| Crystal | System | Functional | net magnetic moment μ [μ_B/atom] |
|---|---|---|---|
| CsCl-type TiCo | (110) facet, t_film = 10.5 Å | PBE | 0.16 |